Computed values

Crystal & Space group & System & Functional & Remark & Result \\
\hline
wurtzite Al0.75Sc0.25N with Ga on 16.7% of the cation sites & - & (0001) film at -1% biaxial strain, one quasi-random Al28Sc12Ga8N48 cell & GGA-PBEsol & not checked against measurements & a 3.200 Å; lattice parameter c 5.100 Å \\
monoclinic zirconium(IV) oxide & - & oxygen divacancy, charge-state-specific ground-state geometry & HSE & the supercell may bias an open shell's anisotropy; not checked against measurements & linear strain dependence of the formation energy under in-plane biaxial tension on (001), defect charge +1, Fermi level pinned at the valence band edge 48 meV/%; dE^f/dε under [100] uniaxial tension, charge state +1, EF = EV 35 meV/% \\
amorphous multicomponent oxide with In, Ga and Zn cations in a mole ratio of 2:1:2 & - & O atom (bonded to 1 In and 3 Zn; 3.14 Å from the defect) at an O vacancy (charge 0; the missing O was bonded to 2 In and 2 Zn; nearest metals Zn at 1.8 Å, In at 1.9 Å, Zn at 2.2 Å, In at 2.5 Å and In at 2.9 Å) & r²SCAN & such values missed their lab check; a learned potential made the glass; it may ionize in a larger cell & ¹⁷O quadrupolar coupling constant C_Q -1.87 MHz; EFG asymmetry parameter η 0.62 \\
monoclinic hafnium zirconate & Pc & substitutional Zn impurity at the Hf site, ordered alloy, lowest-energy configuration for each charge state & DD-r2SCAN & not checked against measurements & relaxation volume in charge state -2 with the Fermi level at the valence band maximum 3.0 Å3; relaxation volume in charge state -2 with the Fermi level at the conduction band minimum -1.4 Å3; linear strain dependence of the formation energy under in-plane biaxial tension on (001), defect charge -2, Fermi level pinned at the valence band edge -28 meV/%; dE^f/dε under [100] uniaxial tension, charge state -2, EF = EV 29 meV/% \\
silanol-terminated SiO2 (α-cristobalite, (101) face) with 4.9 single ≡Si–OH sites per nm² & - & C atom (in C9H17N2Zr; bonded to H, 2 C and Zr; one of 5 alike) of the adsorbed product of the step O-H* + ZrCp(NMe2)3 → O-Zr(C5H5)(NMe2)2* + HNMe2, adsorbate coverage of 0.61 per nm² & r2SCAN ΔSCF on r2SCAN+rVV10 geometries & not checked against measurements; the product may have lower forms & core-level C 1s binding-energy shift (relative to C bonded to H, 2 C and Zr in gaseous ZrCp(NMe2)3) 0.38 eV; initial-state part of the C 1s shift (relative to C bonded to H, 2 C and Zr in gaseous ZrCp(NMe2)3) 0.86 eV; final-state (screening) part of the C 1s shift (relative to C bonded to H, 2 C and Zr in gaseous ZrCp(NMe2)3) -0.48 eV \\
β-Ga2O3:Sb (C2/m) with [Sb] = 3.2×10²¹ cm⁻³ (8.33% of the Ga sites) & - & neutral dopant in a periodic supercell, site coordinated by 6 O, undoped r2SCAN lattice parameters, Cs site symmetry, without SOC & LAK on r2SCAN geometries & not checked against measurements; the conduction band edge is ill-defined & shift of the lowest split CBM level upon doping -1.486 eV; unfolding weight of the lowest-energy CBM sublevel 53 %; ΔEC on doping, 2nd-lowest sublevel of the split edge 0.991 eV; spectral weight of the second-lowest CBM-derived level 44 % \\
gaseous ReCl3 & - & name: rhenium trichloride & ωB97M-V//ωB97X-D3(BJ) & - & change in cation energy upon geometry optimization from the neutral structure -0.67 eV \\
bare Si(100) in the p(2×2) buckled-dimer reconstruction & - & N atom (bonded to H and 2 C, and to Si of the surface) of intact adsorbed HNEt2, adsorbate coverage of 0.85 per nm² & r2SCAN+rVV10 & - & internuclear distance of the nitrogen-hydrogen bond 1.03 Å; min. N-C bond distance 1.50 Å; N-C bond length (max) 1.51 Å; bond length between adsorbate N and surface Si 1.93 Å; z − z(top heavy atom of the adsorbate-free surface) 1.4 Å \\